Calculated properties

When unstrained UPtIn (Fe2P type, P-62m) is measured, the saturation moment per atom is 0.0833 μB (polycrystal, 4.2 K, spontaneous moment). At the PBEsol level, UPtIn (space group P-62m) (+4.5% biaxial strain in the (10-10) plane) shows a net magnetic moment μ of 0.76 μ_B/atom.